## BaTb2ZnO5 [Pnma], at 300 K
DFT-r2SCAN results
κ_lat (a axis): 3.2 W/m·K
κL along b: 4.2 W/m·K
lattice thermal conductivity along the c axis: 3.5 W/m·K

## Cd3PCl3 [No. 164], at a temperature of 300 K
r²SCAN+rVV10 results
κ_lat (a axis): 0.98 W/m·K
κL along b: 0.98 W/m·K
lattice thermal conductivity along the c axis: 0.63 W/m·K